Calculated properties

## CsZn4P3 (P4/mmm)
r2SCAN meta-GGA results
density: 4.72 g/cm³
energy above competing phases: -46 meV/atom
cohesive energy: 2.51 eV/atom

## hexagonal Fe3Sn (P6_3/mmc)
DFT (PBEsol) results
density: 9.01 g/cm³
energy above competing phases: 71 meV/atom
states at Fermi level: 0.66 per eV per atom

## HfTiSi (I4/mmm), no spin
r2SCAN meta-GGA results
density: 8.25 g/cm³
cohesive energy: 6.00 eV/atom
states at Fermi level: 0.873 per eV per atom

## tetragonal TcPt8 (I4/mmm)
r2SCAN meta-GGA results
density: 20.12 g/cm³
energy above competing phases: 6 meV/atom
cohesive energy: 5.82 eV/atom
states at Fermi level: 1.30 per eV per atom

## trigonal Tl2HfF6 (P-3m1)
r2SCAN meta-GGA results
density: 7.51 g/cm³
energy above competing phases: 10 meV/atom
cohesive energy: 4.92 eV/atom

## monoclinic Hf5C4O (C2/m)
r2SCAN meta-GGA results
density: 12.85 g/cm³
energy above competing phases: 14 meV/atom
cohesive energy: 8.03 eV/atom
states at Fermi level: 0.21 per eV per atom

## triclinic Fe4GeC12O12S4 (P-1)
r2SCAN+rVV10 results
density: 2.37 g/cm³
energy above competing phases: 307 meV/atom
cohesive energy: 5.61 eV/atom

## rutile-type FeF2
r2SCAN meta-GGA results
density: 4.33 g/cm³
cohesive energy: 4.51 eV/atom
measured: density 4.28 g/cm³ (rutile), cohesive energy 4.29 eV per atom (heats of formation)